Relaxed structures from a DFT study of F on O's site next to Ti on Hf's site in HfZrO4 (Pc); polar orthorhombic phase, Hf and Zr in alternate (001) planes, on the O site with 2 Hf and 1 Zr at a mean 2.11 Å

They can include metastable forms, forms that only their symmetry keeps from distorting, and reference structures, such as a clean host or a free molecule. Many lattices were held, and may come from another functional. Learned potentials proposed many of the starting structures, and made any amorphous part.

A supercell with the defect (1 F, 23 Hf, 95 O, 1 Ti and 24 Zr atoms, net moment 1 μB), relaxed in HSE06:
144
Lattice="-5.2731 -10.1022 5.0861 -5.25 5.0511 -10.1482 5.2808 -5.0511 -10.1641" pbc="T T T"
Zr -0.096 -1.137 -17.845
O -1.408 -4.896 -16.523
O -1.405 0.083 -16.489
F -0.68 -2.252 -15.932
Hf -2.405 -6.199 -15.23
Hf -2.513 -1.144 -15.18
Ti 0.329 -3.96 -15.111
O -3.806 -5.226 -13.966
O -1.172 -4.876 -13.96
O -1.181 0.167 -13.974
O -3.819 -0.165 -13.95
O -4.542 -7.922 -13.427
O -1.907 -7.235 -13.427
O -4.526 -2.855 -13.439
O 0.726 -2.891 -13.445
O -1.907 -2.174 -13.442
Zr -2.763 -8.904 -12.677
Zr -5.401 -6.237 -12.682
Zr -0.141 -6.226 -12.694
Zr -2.75 -3.876 -12.697
Zr 2.492 -3.868 -12.685
Zr -0.136 -1.205 -12.687
Zr -2.768 1.202 -12.666
O -4.062 -10.288 -11.413
O -1.415 -9.932 -11.41
O -4.028 -5.235 -11.406
O 1.233 -5.232 -11.391
O -1.396 -4.871 -11.405
O 3.864 -4.871 -11.416
O -4.034 -0.18 -11.4
O -1.4 0.175 -11.413
O -3.345 -7.91 -10.869
O -5.991 -7.282 -10.892
O -0.717 -7.256 -10.875
O -3.338 -2.851 -10.878
O 1.918 -2.846 -10.884
O -5.98 -2.205 -10.878
O -0.711 -2.204 -10.881
O -3.343 2.203 -10.877
Hf -2.451 -11.302 -10.148
Hf -5.075 -8.931 -10.137
Hf 0.189 -8.924 -10.148
Hf -2.436 -6.229 -10.145
Hf 2.821 -6.229 -10.146
Hf -5.06 -3.867 -10.137
Hf 0.195 -3.873 -10.139
Hf -2.443 -1.173 -10.139
Hf -5.075 1.176 -10.143
O -3.824 -10.291 -8.887
O -1.186 -9.922 -8.888
O -3.813 -5.228 -8.883
O 1.461 -5.224 -8.871
O -6.442 -4.881 -8.886
O -1.18 -4.877 -8.885
O 4.093 -4.854 -8.908
O -3.821 -0.165 -8.87
O -6.45 0.184 -8.891
O -1.18 0.173 -8.893
O -1.92 -12.285 -8.351
O -4.553 -7.924 -8.354
O 0.719 -7.916 -8.354
O -7.177 -2.182 -8.351
O -1.914 -2.182 -8.351
O -4.557 2.201 -8.358
O -7.18 -7.233 -8.345
O -1.921 -7.233 -8.344
O 3.37 -7.219 -8.326
O -4.55 -2.861 -8.342
O 0.721 -2.869 -8.344
Zr -0.147 -11.282 -7.615
Zr -2.78 -8.924 -7.609
Zr 2.5 -8.928 -7.617
Zr -5.406 -6.234 -7.602
Zr -0.148 -6.24 -7.605
Zr -8.036 -3.856 -7.597
Zr -2.785 -3.859 -7.601
Zr 2.489 -3.86 -7.594
Zr -5.41 -1.156 -7.573
Zr -0.148 -1.176 -7.614
Zr -2.801 1.199 -7.569
O -4.043 -10.284 -6.33
O 1.218 -10.263 -6.34
O -1.411 -9.918 -6.333
O -9.303 -5.223 -6.319
O -4.043 -5.233 -6.327
O 1.202 -5.222 -6.314
O -6.67 -4.874 -6.328
O -1.416 -4.869 -6.328
O -4.02 -0.189 -6.297
O -1.397 0.187 -6.331
O -0.722 -12.292 -5.805
O -3.351 -7.905 -5.8
O 1.953 -7.891 -5.8
O -5.987 -7.255 -5.796
O -0.709 -7.249 -5.797
O -3.344 -2.859 -5.785
O 1.92 -2.865 -5.789
O -8.611 -2.836 -5.795
O -5.978 -2.207 -5.788
O -0.721 -2.191 -5.802
O -3.373 2.216 -5.815
Hf 0.197 -13.95 -5.091
Hf -2.449 -11.275 -5.07
Hf -5.082 -8.929 -5.063
Hf 0.19 -8.923 -5.071
Hf -7.703 -6.229 -5.062
Hf -2.45 -6.229 -5.069
Hf -5.078 -3.873 -5.058
Hf 0.16 -3.856 -5.065
Hf -2.454 -1.168 -5.069
O -3.821 -10.279 -3.807
O -1.184 -9.924 -3.813
O -9.094 -5.228 -3.803
O -3.825 -5.237 -3.805
O -6.461 -4.875 -3.803
O -1.193 -4.879 -3.808
O -3.817 -0.219 -3.762
O -1.194 0.178 -3.809
O -1.928 -12.284 -3.274
O -4.559 -7.924 -3.267
O -7.195 -7.232 -3.265
O -1.923 -7.239 -3.274
O -4.563 -2.881 -3.258
O 0.704 -2.866 -3.267
O -1.92 -2.188 -3.269
Zr -2.785 -8.918 -2.523
Zr -5.425 -6.241 -2.52
Zr -0.162 -6.244 -2.52
Zr -2.792 -3.864 -2.528
Zr -0.157 -1.179 -2.525
O -1.41 -9.93 -1.255
O -1.417 -4.872 -1.256
O -4.041 -10.29 -1.249
O -4.056 -5.229 -1.248
O -3.359 -7.906 -0.718
O -5.993 -7.256 -0.711
O -3.352 -2.855 -0.706
O -0.724 -2.191 -0.707
Hf -2.454 -11.275 0.01
Hf -5.086 -8.928 0.015
Hf -2.455 -6.229 0.013
O -3.829 -10.278 1.273
O -3.833 -5.234 1.271
O -4.568 -7.921 1.811
